DFT results

With GW (G0W0@r²SCAN), we obtain for Na1 S2 Sc1 (R-3m) a calculated band gap of 3.4 eV.

Calculations on Ga2 La2 O2 S1 Se3 (Pmc2_1) with HSE12s+SOC yield a hole mass (harmonic mean over directions) of 0.487 m_e and an energy of mixing from LaGaOS2 and LaGaOSe2 in the Pbcm structure of 6.902 meV/atom.

With HSE06, we obtain for zinc blende indium monoantimonide (F-43m) (at 3 GPa) a calculated band gap of 0.7 eV. Experimentally, InSb (zincblende, F-43m) at ambient pressure has a band gap of 0.18 eV (298 K).

Calculations on Ba1 Cu1 Ir2 (R3m) with r²SCAN+SOC yield a volume of 23 Å³ per atom.

Calculations on CrTaAs2 (P-3m1) with r2SCAN yield a volume of 17 Å³ per atom.

Calculations on CsRb5Au2Br4 (C2/m) with PBEsol yield a lowest optical phonon at the zone centre (negative if imaginary) of 31.51 cm⁻¹, a mean electronic relative permittivity of 2.990 and a long-wavelength refractive index (mean over directions) of 1.729.

Calculations on S3 Sn1 Zn1 (R-3) with r²SCAN+D3(BJ) yield a lowest optical phonon at the zone centre (negative if imaginary) of 72.55 cm⁻¹.

With MACE-MPA-0 (machine-learned potential), we obtain for C1 N4 Zr2 (P-3m1) (remark: without LO-TO splitting) a highest zone-center phonon of 2038 cm⁻¹.

With HSE06, we obtain for infinite-layer LaNiO2 (-1.6% biaxial strain in the (001) plane) a density of states within about 0.2 eV of the Fermi level of 0.077 states/eV per atom, a spin polarisation near the Fermi level of 65.85 % and a largest spin moment on one atom of 0.975 μB.

With HSE06, we obtain for Mo1 Pt2 (I4/mmm) a density of states within about 0.2 eV of the Fermi level of 0.313 states/eV per atom and a mean Fermi velocity of 3.501 10⁵ m/s.

With MACE-MPA-0 (machine-learned potential), we obtain for Ag1 Cu1 Ga2 La1 (I-4m2) an elastic constant C44 of 30.06 GPa, a Poisson's ratio (Hill average) of 0.342, a longitudinal speed of sound in a polycrystal of 3.745 km/s, a transverse speed of sound in a polycrystal of 1.833 km/s and an elastic Debye temperature of 224.6 K.

With HISS, we obtain for C1 Si4 Sn1 (Imm2) (at 12 GPa) a density of states within about 0.2 eV of the Fermi level of 0.045 states/eV per atom.

With PET-OMAD-S (machine-learned potential), we obtain for Cd2 Si1 Sn1 Sr1 (I4mm) a volume of 24 Å³ per atom.

With HSEsol, we obtain for Cu1 Ga2 Li1 S3 Se1 (P1) an electron effective mass of 0.22 electron masses.

With PET-MAD-S 1.6 (machine-learned potential), we obtain for AgCu2I4 (P-42m) (-2.4% biaxial strain in the (001) plane) a lowest optical phonon at the zone centre (negative if imaginary) of 41.64 cm⁻¹.

Calculations on Ca1 Cd1 O3 Zn1 (P2_1/m) with r2SCAN yield a volume of 12 Å³ per atom.